* the gas-phase dissociative electron attachment e⁻ + MoMeF2 → MoF2⁻ + CH3: PBE0-D3(BJ)//ωB97X-D3(BJ) (remark: not checked against measurements; a ground state's spin is unsure) thermochemical threshold at 0 K 1.23 eV
* P(O)H⁻ + O dissociation channel of electron attachment to an isolated PO2H molecule: PBE0-D3(BJ)//ωB97X-D3(BJ) (remark: not checked against measurements) thermochemical threshold at 0 K 4.55 eV
* gas-phase ion-pair formation e⁻ + GaCl(OiPr) → GaCl⁻ + OiPr⁺ (rearranged) + e⁻: B2GP-PLYP-D3(BJ)//ωB97X-D3(BJ) (remark: not checked against measurements) thermochemical threshold at 0 K 7.07 eV
* gas-phase dissociative ionization e⁻ + Ni(CO)2(NCMe) → Ni(CO)2 + MeCN⁺ + 2 e⁻, NCMe: acetonitrile: ωB97M-V//ωB97X-D3(BJ) (remark: not checked against measurements) thermochemical threshold at 0 K 12.76 eV
* fragmentation of a free Si(NH3) molecule into NH3⁺ + Si⁻ by inelastic electron scattering: PBE0-D3(BJ)//ωB97X-D3(BJ) (remark: not checked against measurements) thermochemical threshold at 0 K 9.65 eV
* gas-phase ion-pair dissociation e⁻ + NCl2Br → NClBr⁺ + Cl⁻ + e⁻: PBE0-D3(BJ)//ωB97X-D3(BJ) (remark: not checked against measurements) thermochemical threshold at 0 K 7.77 eV
* gas-phase ion-pair formation e⁻ + SiH3(iPr) → SiH2(iPr)⁺ + H⁻ + e⁻: PBE0-D3(BJ)//ωB97X-D3(BJ) (remark: not checked against measurements) thermochemical threshold at 0 K 10.11 eV
* the gas-phase dissociative electron attachment e⁻ + SiH2(OSiMe3) → SiH(OSiMe3)⁻ + H: ωB97M-V//ωB97X-D3(BJ) (remark: not checked against measurements) thermochemical threshold at 0 K 1.85 eV
* gas-phase dissociative ionization e⁻ + pyrimidine → C4H3N2⁺ (SMILES [c]1cncnc1) + H + 2 e⁻: ωB97M-V//ωB97X-D3(BJ) thermochemical threshold at 0 K 13.80 eV
* the gas-phase dissociative ionization e⁻ + FeCpH(CO) → FeCp(CO) + H⁺ + 2 e⁻: ωB97M-V//ωB97X-D3(BJ) (remark: not checked against measurements) thermochemical threshold at 0 K 15.74 eV
* gas-phase dissociative electron attachment e⁻ + Se(tBu)Cl → SeCl + tBu⁻: CCSD(T)//ωB97X-D3(BJ) (remark: not checked against measurements) thermochemical threshold at 0 K 2.63 eV
* gas-phase dissociative ionization e⁻ + PdCp(OH) → PdCp + OH⁺ + 2 e⁻: B2GP-PLYP-D3(BJ)//ωB97X-D3(BJ) (remark: not checked against measurements; a ground state's spin is unsure; a structure keeps a stray imaginary mode) thermochemical threshold at 0 K 15.63 eV
* gas-phase dissociative ionization e⁻ + TaCl5(NHMe2) → TaCl4(NHMe2) + Cl⁺ + 2 e⁻: PBE0-D3(BJ)//ωB97X-D3(BJ) (remark: not checked against measurements) thermochemical threshold at 0 K 16.65 eV
* gas-phase dissociative ionization e⁻ + GaMe(OH2) → GaMe + H2O⁺ + 2 e⁻: PBE0-D3(BJ)//ωB97X-D3(BJ) (remark: not checked against measurements) thermochemical threshold at 0 K 12.61 eV
* gas-phase dissociative electron attachment e⁻ + Hf(vinyl)(OMe)3 → Hf(vinyl)(OMe)2 + OCH3⁻: PBE0-D3(BJ)//ωB97X-D3(BJ) (remark: not checked against measurements) thermochemical threshold at 0 K 3.68 eV
* gas-phase dissociative electron attachment e⁻ + MoCl2(NMe2) → MoCl(NMe2)⁻ + Cl: ωB97M-V//ωB97X-D3(BJ) (remark: not checked against measurements; a ground state's spin is unsure) thermochemical threshold at 0 K 3.26 eV
* ion-pair production in the gas phase (e + W(CO)4(PH3) → PH3⁺ + W(CO)4⁻ + e): B2GP-PLYP-D3(BJ)//ωB97X-D3(BJ) (remark: not checked against measurements) thermochemical threshold at 0 K 9.49 eV
* the gas-phase ion-pair formation e⁻ + ZnHF → ZnF⁺ + H⁻ + e⁻: CCSD(T)//ωB97X-D3(BJ) (remark: not checked against measurements) thermochemical threshold at 0 K 12.10 eV
* ion-pair production in the gas phase (e + Co(CO)2(NO)(NH3) → NH3⁺ + Co(CO)2(NO)⁻ + e): ωB97M-V//ωB97X-D3(BJ) (remark: not checked against measurements; spin-contaminated) thermochemical threshold at 0 K 9.48 eV
* gas-phase dissociative electron attachment e⁻ + Ir(MeCp)(C2H4) → Ir(C2H4)⁻ + MeCp: ωB97M-V//ωB97X-D3(BJ) (remark: not checked against measurements; a ground state's spin is unsure; spin-contaminated) thermochemical threshold at 0 K 3.41 eV
* gas-phase ion-pair formation e⁻ + Al(OiPr)2 → Al(OiPr)⁺ + OiPr⁻ + e⁻: CCSD(T)//ωB97X-D3(BJ) (remark: not checked against measurements) thermochemical threshold at 0 K 9.59 eV
* the gas-phase dissociative ionization e⁻ + GeH2Et2 → GeH2Et⁺ + C2H5 + 2 e⁻: ωB97M-V//ωB97X-D3(BJ) (remark: not checked against measurements) thermochemical threshold at 0 K 10.29 eV
* gas-phase dissociative ionization e⁻ + YH(vinyl)2 → Y(vinyl)2 + H⁺ + 2 e⁻: ωB97M-V//ωB97X-D3(BJ) (remark: not checked against measurements) thermochemical threshold at 0 K 16.65 eV
* gas-phase electron-impact dissociative ionization VCl3(SH) + e⁻ → Cl⁺ + VCl2(SH) + 2e⁻: B2GP-PLYP-D3(BJ)//ωB97X-D3(BJ) (remark: not checked against measurements) thermochemical threshold at 0 K 16.42 eV
* gas-phase dissociative attachment (e + CH2SH → SH⁻ + CH2), parent molecule: sulfanylmethyl radical: r2SCAN-D4//ωB97X-D3(BJ) (remark: not checked against measurements) thermochemical threshold at 0 K 1.54 eV
* gas-phase electron-impact dissociative ionization TiHCl + e⁻ → H⁺ + TiCl + 2e⁻: B2GP-PLYP-D3(BJ)//ωB97X-D3(BJ) (remark: not checked against measurements) thermochemical threshold at 0 K 16.32 eV
* e + GaH3(THF) → GaH3⁻ + THF (dissociative attachment, gas phase), thf: tetrahydrofuran: r2SCAN-D4//ωB97X-D3(BJ) (remark: not checked against measurements) thermochemical threshold at 0 K 0.29 eV
* the gas-phase dissociative ionization e⁻ + MoBr2(CO) → MoBr2 + CO⁺ + 2 e⁻: B2GP-PLYP-D3(BJ)//ωB97X-D3(BJ) (remark: not checked against measurements) thermochemical threshold at 0 K 15.15 eV
* gas-phase dissociative ionization e⁻ + SnMe3(GeH3) → SnMe3 + GeH3⁺ + 2 e⁻: B2GP-PLYP-D3(BJ)//ωB97X-D3(BJ) (remark: not checked against measurements) thermochemical threshold at 0 K 10.77 eV
* gas-phase dissociative ionization e⁻ + ZrCl2(OEt) → ZrCl2⁺ + OEt + 2 e⁻: ωB97M-V//ωB97X-D3(BJ) (remark: not checked against measurements; a structure keeps a stray imaginary mode) thermochemical threshold at 0 K 12.43 eV
* gas-phase dissociative electron attachment e⁻ + InMe(NCO) → In(NCO) + CH3⁻: ωB97M-V//ωB97X-D3(BJ) (remark: not checked against measurements) thermochemical threshold at 0 K 0.61 eV
* Ge(SiCl3)Cl2⁺ formation from gas-phase Ge(SiCl3)Cl3 (e⁻ + Ge(SiCl3)Cl3 → Ge(SiCl3)Cl2⁺ + Cl + 2e⁻): B2GP-PLYP-D3(BJ)//ωB97X-D3(BJ) (remark: not checked against measurements) thermochemical threshold at 0 K 11.53 eV